Simulation summary

[CCSD(T)//ωB97X-D3(BJ)] unimolecular decomposition of CHFBr(g) to CFBr(g) and H(g) (remark: not checked against measurements): dissociation energy at 0 K = 3.20 eV
[spin-polarized r2SCAN+rVV10 on geometries relaxed without spin] (001)-oriented o-Hf0.5Zr0.5O2 (Pca2_1) between two shorted LaNiO3(001) electrodes terminated by LaO planes, 8 cation planes thick, ordered alloy, cubic perovskite LaNiO3 strained to fit the film, abrupt single-domain model, polarization counted from cubic fluorite (remark: the same calculation in r2SCAN+rVV10 missed its lab check; the electrode is strained by up to 6.2%; an electrode reconstructed; includes any change in the interface's bonding): change in electron barrier height on polarisation reversal (pointing away from the electrode minus towards it) = 0.31 eV
[dielectric-dependent range-separated hybrid r2SCAN] H substitutional at the Se site of freestanding single-layer InSe (remark: such values missed their lab check): donor level (0/+) above Ev = 1.78 eV, donor level (0/+) below Ec = 1.40 eV, CTL (+1/0) w.r.t. vacuum = -5.17 eV, acceptor level (−/0) above Ev = 2.10 eV, acceptor level (−/0) below Ec = 1.07 eV, CTL (0/-1) w.r.t. vacuum = -4.84 eV
[HSE06 on r2SCAN geometries] amorphous-phase InGaZnO4, O atom (neighbours Zn at 1.95 Å (which has 4 O), Zn at 1.98 Å (3 O), In at 2.08 Å (5 O), Zn at 2.23 Å (5 O); 2.74 Å from the defect) at an O vacancy holding one H (charge -1; as H on metal; the missing O was bonded to 2 In, 1 Ga and 1 Zn; nearest metals In at 1.6 Å, In at 2.0 Å, Zn at 2.2 Å, Ga at 3.3 Å and Ga at 3.4 Å) (remark: such values missed their lab check; a learned potential made the glass; metals trap two of the electrons, and in HSE06 such forms are almost never as stable as charge +1): C_Q (e²qQ/h) of ¹⁷O = 2.34 MHz, electric-field-gradient (EFG) asymmetry η = 0.78
[rev-vdW-DF2] SiH-covered Si-terminated CoSi2(111), simulation cell of 1.12 nm² in the surface plane: work function Φ at 0.9 nm⁻² = 4.94 eV, Bader net charge per adsorbed species (mean) at 0.9/nm² = 0.26 e, work function Φ at 2.7 nm⁻² = 4.56 eV, Bader net charge per adsorbed species (mean) at 2.7/nm² = 0.08 e, work function Φ at 5.4 nm⁻² = 4.50 eV, Bader net charge per adsorbed species (mean) at 5.4/nm² = 0.06 e
[optB88-vdW//r2SCAN+rVV10] bare copper(111), reaction C2H3O2* + NH3 → AcOH + NH2* at a full inhibitor layer of acetic acid (bound by AcOH → C2H3O2* + ½ H2; 6.7 per nm²), lateral cell area: 1.48 nm² (remark: r2SCAN+rVV10 missed its lab check on layers' densities and losses; other bonds change too): saddle-point energy relative to the isolated reactants = 0.39 eV, reaction energy to the adsorbed products, relative to the separated reactants = 0.39 eV, ΔE, separated reactants → separated products = 0.94 eV, reaction energy for desorption of the gaseous product = 0.56 eV
[PBEsol on HSE06 geometries] 4H-carborundum (P6_3mc), W substituting for Si, 4H polytype, charge 0, spin 1, on the quasi-cubic site of Si, about C3v symmetry, nucleus: Si with 4 C at 1.87 to 1.91 Å, 3.03 Å from the atom with the most spin, mean of 3 alike (remark: the isotropic part lacks core polarization): ²⁹Si isotropic hyperfine coupling constant = -38.6 MHz, b(²⁹Si) (A∥ = a + 2b) = -1.33 MHz
[r2SCAN+rVV10] monoclinic (P21/c) HfO2 with La on 3.12% of cation sites and F on 1.56% of anion sites, unstressed, disorder represented by a single Hf31LaO63F quasirandom cell (remark: not checked against measurements): average high-frequency dielectric constant ε∞ = 4.55
[r2SCAN+rVV10] hydroxylated α-Al2O3(0001), with 15.3 bridging OH per nm², reaction O-SiMe3* + H2O → O-H* + SiMe3(OH) (inhibitor's displacement; following O-H* + SiMe3(NMe2) → O-SiMe3* + HNMe2; the grafted Si is bonded to one O of the surface), 1.37 nm² cell (remark: not checked against measurements; other bonds change too): energy of reaction between isolated reactants and isolated products = 0.13 eV, E(adsorbed products) − E(separated reactants), before desorption = -0.75 eV, energy cost of desorbing the gaseous product from the surface = 0.87 eV
[RPBE ΔSCF on r2SCAN+rVV10 geometries] bare TiN(111), ending in Ti, surface Ti atom (bonded to 3 N; level with the surface's top heavy atom; one of 12 alike) (remark: its lab check passed, but had no case like this): XPS chemical shift of Ti 2p3/2 from the substrate component = -0.81 eV
[ωB97X-D3(BJ)] the gas-phase silylation InCl3 + SiH2Cl2 → In(SiHCl2)Cl2 + HCl: reacting In-Cl bond length in reactant 1 = 2.28 Å, In-Cl Mayer BO (reacting bond, reactant 1) = 1.06, Hirshfeld charge of In in the first reactant = 0.67 e, H–Si bond length (reacting bond, second reactant) = 1.47 Å, H-Si Mayer BO (reacting bond, reactant 2) = 0.94
[PBE0-D3(BJ)] gas-phase reaction As(OH)3 → As(OH)2 + OH: As-L bond length in the reactant (L = leaving ligand, bound through O) = 1.794 Å, Wiberg-Mayer bond order to the leaving group (total) = 0.80, relaxed bond stiffness (inverse compliance) of the bond being cleaved = 340 N/m, QTAIM charge of the leaving ligand in the reactant = -0.62 e, electronic dissociation energy to frozen fragments = 388 kJ/mol
[RPBE] O vacancy close to the interface between SiO2 and 4H-SiC(11-20), 0.0 Å into the amorphous SiO2 from interface 1, total charge 0, reaction: Si-Si + H2 → Si-H + H-Si (remark: one path at one site in one model; may include a change elsewhere in the stack; not checked against measurements): energy at the top of the minimum-energy path relative to the unreacted neutral site and isolated H2 = 2.47 eV, formation energy of the final state from the neutral site and gas-phase H2 = 0.81 eV
[ωB97M-V//ωB97X-D3(BJ)] gas-phase dissociation GeMe3(NH2)⁺ → GeMe3 + NH2⁺ (remark: not checked against measurements): D(0 K) = 6.47 eV
[rev-vdW-DF2//r2SCAN+rVV10] RuCp2 adsorbed on fluorinated monoclinic HfO2(001), with 7.6 bridging F per nm², coverage 0.95 per nm², intact (remark: not checked against measurements; one of several forms of this termination; the surface is metastable, as it has a lower form): adsorption energy (negative if bound) = -0.57 eV
[r2SCAN+rVV10] a shorted capacitor of wurtzite AlN (0001) between Ni-ended NiAl(001) electrodes, 8 cation planes thick, CsCl-type NiAl strained to fit the film, abrupt single-domain model, planes counted from the interface that the polarization points away from (remark: not checked against measurements; the electrode is strained by up to 6.0%): avg. cation Bader charge, cation plane no. 1 = 2.39 e, avg. cation Bader charge, cation plane no. 2 = 2.40 e, avg. cation Bader charge, cation plane no. 3 = 2.40 e, avg. cation Bader charge, cation plane no. 4 = 2.40 e, avg. cation Bader charge, cation plane no. 5 = 2.40 e, avg. cation Bader charge, cation plane no. 6 = 2.40 e